compound; case; method; remark; result
dissociation of [ZrF3(OH)(H2O)4] into [ZrF3(OH)2(H2O)]⁻, H⁺ and 2 H2O in water; -; r2SCAN-D4/SMD//B3LYP-D4 with no outer waters and a literature proton hydration energy; "the same calculation in ωB97M-V/SMD missed its lab check; the method's mean absolute error on like measurements is 4.0 log units"; −log₁₀ Ka (T = 25 °C) 1.9
proton dissociation step [Ni(H2O)6]^2+ <=> [Ni(OH)(H2O)5]^+ + H^+ in water; -; ωB97M-V/SMD//B3LYP-D4 with 12 explicit outer waters; "this method missed its lab check; the method's mean absolute error on like measurements is 1.6 log units"; "−log₁₀ Ka (T = 25 °C) 7.5; standard Gibbs energy of reaction (ΔrG°) at 25 °C 42.9 kJ/mol"
aqueous deprotonation reaction [Zn(CH2N5)(H2O)5]⁺ → [Zn(CH2N5)(OH)(H2O)2] + H⁺ + 2 H2O; ligand, in any protonation state: 5-aminotetrazolate; DLPNO-CCSD(T)/CBS//B3LYP-D4 plus ωB97M-V/SMD solvation with no outer waters and a literature proton hydration energy; "the same calculation in ωB97M-V/SMD missed its lab check; the method's mean absolute error on like measurements is 4.4 log units"; −log₁₀ Ka (T = 25 °C) 5.2
the aqueous equilibrium [Fe(C6H5O7)(H2O)3] ⇌ [Fe(C6H5O7)(OH)(H2O)2]⁻ + H⁺; ligand, in any protonation state: citrate; ωB97M-V/SMD//B3LYP-D4 with 12 explicit outer waters; "this method missed its lab check; the method's mean absolute error on like measurements is 1.6 log units"; "−log₁₀ Ka (T = 25 °C) 3.1; standard Gibbs energy of reaction (ΔrG°) at 25 °C 17.9 kJ/mol"